Simulation summary

PBEsol+DMFT run on LaCr₂Si₂C (P4/mmm) finished: maximum long-time d-shell magnetic moment in the paramagnetic phase = 0.636 μB, maximum equal-time d-shell moment = 1.994 μB, quasiparticle mass renormalisation = 1.639
PBEsol+DMFT run on Ta2NiAl3 (R-3m) finished: maximum long-time d-shell magnetic moment in the paramagnetic phase = 0.057 μB, maximum equal-time d-shell moment = 0.990 μB, quasiparticle mass renormalisation = 1.070
PBEsol+DMFT run on Ti₄AlGeN₂ (P-6m2) finished: maximum long-time d-shell magnetic moment in the paramagnetic phase = 0.070 μB, maximum equal-time d-shell moment = 1.560 μB, quasiparticle mass renormalisation = 1.167
PBEsol+DMFT run on AgMnInSe₃ (P1) finished: maximum long-time d-shell magnetic moment in the paramagnetic phase = 4.753 μB, maximum equal-time d-shell moment = 4.780 μB
PBEsol+DMFT run on Sc₂MoAl₂Ga (C2/m), +5.4% shear strain between [010] and [100] finished: maximum long-time d-shell magnetic moment in the paramagnetic phase = 0.156 μB, maximum equal-time d-shell moment = 1.787 μB, quasiparticle mass renormalisation = 1.053
PBEsol+DMFT run on Li₅CuO₄ (C2/m), -1.5% biaxial strain in the (100) plane finished: maximum long-time d-shell magnetic moment in the paramagnetic phase = 0.002 μB, maximum equal-time d-shell moment = 0.816 μB
PBEsol+DMFT run on NbV₂S₆ (R-3) finished: maximum long-time d-shell magnetic moment in the paramagnetic phase = 0.712 μB, maximum equal-time d-shell moment = 1.919 μB, quasiparticle mass renormalisation = 1.580
PBEsol+DMFT run on TaPd₅ (Cmmm), +2.4% biaxial strain in the (010) plane, other dimensions held finished: maximum long-time d-shell magnetic moment in the paramagnetic phase = 0.021 μB, maximum equal-time d-shell moment = 0.739 μB, quasiparticle mass renormalisation = 1.025
PBEsol+DMFT run on V2CdCl6 (C2/m) (remark: not the ground state) finished: maximum long-time d-shell magnetic moment in the paramagnetic phase = 2.976 μB, maximum equal-time d-shell moment = 3.049 μB
PBEsol+DMFT run on Sr2CrSbO6 (C2/m) finished: maximum long-time d-shell magnetic moment in the paramagnetic phase = 2.920 μB, maximum equal-time d-shell moment = 3.058 μB
PBEsol+DMFT run on CaAuNiGe₂ (I-4m2) finished: maximum long-time d-shell magnetic moment in the paramagnetic phase = 0.112 μB, maximum equal-time d-shell moment = 0.977 μB, quasiparticle mass renormalisation = 1.235
PBEsol+DMFT run on CaNiIn₂ (Cmcm) finished: maximum long-time d-shell magnetic moment in the paramagnetic phase = 0.040 μB, maximum equal-time d-shell moment = 0.930 μB, quasiparticle mass renormalisation = 1.105
PBEsol+DMFT run on FeCo3Pt2 (P2/m) finished: maximum long-time d-shell magnetic moment in the paramagnetic phase = 2.430 μB, maximum equal-time d-shell moment = 2.718 μB
PBEsol+DMFT run on TaNb2W3 (P4/mmm) finished: maximum long-time d-shell magnetic moment in the paramagnetic phase = 0.064 μB, maximum equal-time d-shell moment = 1.705 μB, quasiparticle mass renormalisation = 1.023
PBEsol+DMFT run on BaMn2Sb2 (I4/mmm), +1% uniaxial strain along [100] (remark: not the ground state) finished: maximum long-time d-shell magnetic moment in the paramagnetic phase = 3.548 μB, maximum equal-time d-shell moment = 3.679 μB
PBEsol+DMFT run on ScRuCo₂C (P4/mmm), +2% biaxial strain in the (001) plane, other dimensions held finished: maximum long-time d-shell magnetic moment in the paramagnetic phase = 0.384 μB, maximum equal-time d-shell moment = 1.492 μB, quasiparticle mass renormalisation = 1.787
PBEsol+DMFT run on TiGa2Al (I-4m2), on the lattice of ZrGa2Al finished: maximum long-time d-shell magnetic moment in the paramagnetic phase = 0.119 μB, maximum equal-time d-shell moment = 1.659 μB, quasiparticle mass renormalisation = 1.145
PBEsol+DMFT run on RhPSe (P2₁3) finished: maximum long-time d-shell magnetic moment in the paramagnetic phase = 0.060 μB, maximum equal-time d-shell moment = 1.178 μB
PBEsol+DMFT run on Ni5AuPd2 (Cmmm) finished: maximum long-time d-shell magnetic moment in the paramagnetic phase = 0.613 μB, maximum equal-time d-shell moment = 1.044 μB, quasiparticle mass renormalisation = 3.271
PBEsol+DMFT run on Ni₂B (I4/mcm) finished: maximum long-time d-shell magnetic moment in the paramagnetic phase = 0.079 μB, maximum equal-time d-shell moment = 1.040 μB, quasiparticle mass renormalisation = 1.362
PBEsol+DMFT run on Sc₂Mn₂RuSn (C2/m) finished: maximum long-time d-shell magnetic moment in the paramagnetic phase = 3.066 μB, maximum equal-time d-shell moment = 3.308 μB
PBEsol+DMFT run on Hf₂VNbN₄ (P3m1) finished: maximum long-time d-shell magnetic moment in the paramagnetic phase = 0.304 μB, maximum equal-time d-shell moment = 1.762 μB, quasiparticle mass renormalisation = 1.212
PBEsol+DMFT run on NbAu₂ (Immm) finished: maximum long-time d-shell magnetic moment in the paramagnetic phase = 0.172 μB, maximum equal-time d-shell moment = 1.777 μB, quasiparticle mass renormalisation = 1.140
PBEsol+DMFT run on MnGa (P2₁3) finished: maximum long-time d-shell magnetic moment in the paramagnetic phase = 2.915 μB, maximum equal-time d-shell moment = 3.231 μB